Simulation summary

With r2SCAN meta-GGA, we obtain for GdYZn₂As₂O₂ [P4mm, no. 99] a nearest neighbours (Y–O) of 2.25 Å, a nearest neighbours (Gd–O) of 2.28 Å and a nearest neighbours (Zn–As) of 2.54 Å.
With r2SCAN meta-GGA, we obtain for intermetallic Sr₃In₄Sn₂ [C2/m, no. 12] a nearest neighbours (In–In) of 2.88 Å, a nearest neighbours (In–Sn) of 2.94 Å, a nearest neighbours (Sr–In) of 3.31 Å and a nearest neighbours (Sr–Sn) of 3.38 Å.
With r2SCAN meta-GGA, we obtain for lithium rhodium uranium sulfide (Li₂Rh₂US₆) [C2/m, no. 12] a nearest neighbours (Rh–S) of 2.39 Å, a nearest neighbours (Li–S) of 2.52 Å and a nearest neighbours (U–S) of 2.65 Å.
Calculations on Ba2Zn3F10 [C2/m] with r2SCAN meta-GGA yield a nearest neighbours (Zn–F) of 1.97 Å and a nearest neighbours (Ba–F) of 2.64 Å.
With r²SCAN+U, we obtain for lithium iron oxide (Li₆FeO₄) [P4₂/nmc, no. 137] a nearest neighbours (Li–O) of 1.89 Å and a nearest neighbours (Fe–O) of 2.01 Å.
Calculations on NaCuMgS2 [P2/c] with r2SCAN meta-GGA yield a nearest neighbours (Cu–S) of 2.13 Å, a nearest neighbours (Mg–S) of 2.49 Å and a nearest neighbours (Na–S) of 2.82 Å.
Calculations on US₂Br₂ [C2/m, no. 12] with r²SCAN+rVV10 yield a nearest neighbours (S–S) of 2.06 Å, a nearest neighbours (U–S) of 2.77 Å and a nearest neighbours (U–Br) of 2.86 Å.
With r²SCAN+rVV10, we obtain for indium aluminum selenide (InAlSe₂) [Cm, no. 8] a nearest neighbours (Al–Se) of 2.38 Å and a nearest neighbours (In–Se) of 2.93 Å.
With r²SCAN+rVV10, we obtain for C10H14Cl2N4OZn [P-1] a nearest neighbours (N–H) of 1.01 Å, a nearest neighbours (C–H) of 1.08 Å, a nearest neighbours (C–N) of 1.30 Å, a nearest neighbours (C–O) of 1.35 Å, a nearest neighbours (C–C) of 1.39 Å and a nearest neighbours (Zn–N) of 1.96 Å.
Calculations on Na3Sr2PaS6 [C2/m] with r²SCAN+rVV10 yield a nearest neighbours (Pa–S) of 2.65 Å, a nearest neighbours (Na–S) of 2.86 Å and a nearest neighbours (Sr–S) of 2.94 Å.
With r²SCAN+U, we obtain for potassium neptunium tin bromide (KNpSnBr₆) [P3̄1c, no. 163] a nearest neighbours (Np–Br) of 2.91 Å, a nearest neighbours (Sn–Br) of 2.99 Å and a nearest neighbours (K–Br) of 3.32 Å.
With r2SCAN meta-GGA, we obtain for intermetallic Ag₃In₂Ga [Cmcm, no. 63] a nearest neighbours (Ag–Ga) of 2.75 Å, a nearest neighbours (Ag–Ag) of 2.80 Å and a nearest neighbours (Ag–In) of 2.87 Å.
Calculations on calcium magnesium selenide (Ca₅MgSe₆) [C2/m, no. 12] with r²SCAN+rVV10 yield a nearest neighbours (Mg–Se) of 2.82 Å and a nearest neighbours (Ca–Se) of 2.91 Å.
With r2SCAN meta-GGA, we obtain for nickel copper germanide (Ni₃Cu₂Ge) [Cmmm, no. 65] a nearest neighbours (Ni–Ge) of 2.44 Å and a nearest neighbours (Ni–Cu) of 2.46 Å.
With r2SCAN meta-GGA, we obtain for vanadium iron silicide (VFe₃Si₂) [P3̄m1, no. 164] a nearest neighbours (Fe–Si) of 2.34 Å and a nearest neighbours (V–Fe) of 2.41 Å.
Calculations on lanthanum magnesium rhodium arsenide (La₂MgRh₄As₃) [P4̄m2, no. 115] with r2SCAN meta-GGA yield a nearest neighbours (Rh–As) of 2.43 Å, a nearest neighbours (Mg–Rh) of 2.61 Å and a nearest neighbours (La–Rh) of 3.15 Å.